a single Zn adatom at a close-packed step of Nb(110) by transition-state theory on RPBE with PBEsol's prefactor (remark: the same calculation in r2SCAN+rVV10 missed its lab check on barriers; the slab's magnetism may be an artefact) -> rate per path of hopping on the terrace (25 °C) 2.8e+10 s⁻¹, rate per path of hopping on the terrace (100 °C) 6.2e+10 s⁻¹
atomic Ni surface species on the Al-terminated (10-11) face of Ni2Al3 by rev-vdW-DF2 (remark: this method missed its lab check; a site beneath the surface is lower) -> formation energy (against Ni(s)) -0.06 eV
reaction Ti(N(CH3)2)2Cl2* → Ti(CH3NCH2)(N(CH3)2)Cl2* + H* on Al-terminated γ-TiAl(110) precovered with 3.7 N(CH3)2 per nm², 1.37 nm² cell by optB88-vdW//rev-vdW-DF2 (remark: the same calculation in rev-vdW-DF2 missed its lab check on clean surfaces' barriers; the program warned about an electronic state; no saddle was found on the path; it binds differently on the clean surface) -> energy of the proposed path's top less that on the clean surface, both relative to the gas 1.77 eV
gas-phase ligand exchange between TiBr4 and Ga(CH3)3 to form Ti(CH3)Br3 and Ga(CH3)2Br by PW6B95-D3(BJ)//ωB97X-D3(BJ) (remark: not checked against measurements) -> reaction enthalpy at 298 K -0.8 kJ/mol
sulfur-doped AlAs (F-43m) with a dopant concentration of 3.4×10²⁰ atoms/cm³ (1.56% of the arsenic replaced), periodic array of neutral dopants, at the undoped r2SCAN lattice, no spin-orbit coupling by LAK on r²SCAN geometries (remark: the same calculation in HSE06 missed its lab check) -> optical effective mass (undoped host with as many electrons in rigid bands) 0.404 m_e, unscreened plasma energy (undoped host with as many electrons in rigid bands) 1.08 eV
reaction ZrBr* + H* → Zr* + HBr* on Al-terminated D023-ZrAl3(110) by harmonic transition-state theory on rev-vdW-DF2 (remark: this method missed its lab check on barriers) -> log10 of the backward rate constant in s⁻¹ (300 °C, per site at unit coverages) 12.7
rutile-structured TiO2 with W-for-Ti and N-for-O substitutions (1 and 2, respectively, per 16-f.u. supercell), lowest arrangement found, stress-free, space group Fmm2, the ideal rutile cell's axes a ≤ b by r²SCAN+rVV10 (remark: not checked against measurements; the cell is polar, so this may be a frozen ferroelectric's response; undoped rutile TiO2 comes out much too soft; includes local shifts around the defects) -> ionic polarization from formal charges 13.4 μC/cm²
amorphous In-Ga-Zn oxide (In:Ga:Zn = 3:2:1), metal with a share of the trapped electrons at an O vacancy holding one H (charge -1; with two electrons trapped on metals) by LAK ΔSCF on r²SCAN geometries (remark: not checked against measurements; a learned potential made the glass; without the cell's charged background, about 0.2 eV higher per unit of positive charge; most sites may ionize in a larger cell; some sites include a lasting rearrangement of the glass; most sites are probably less stable than at charge +1) -> core-level Ga 2p binding-energy shift (relative to its element's mean in the defect-free film, mean over 18 sites where that is Ga) -0.47 eV, core-level Ga 2p binding-energy shift (relative to its element's mean in the defect-free film, lowest of 18 sites where that is Ga) -0.93 eV, core-level Ga 2p binding-energy shift (relative to its element's mean in the defect-free film, highest of 18 sites where that is Ga) 0.07 eV, core-level Ga 2p binding-energy shift (relative to its element's mean in the defect-free film, mean over the 13 sites where it's bonded to 3 O) -0.55 eV, core-level Ga 2p binding-energy shift (relative to its element's mean in the defect-free film, mean over the 3 sites where it's bonded to 4 O) -0.15 eV, core-level In 3d binding-energy shift (relative to its element's mean in the defect-free film, mean over 39 sites where that is In) -0.45 eV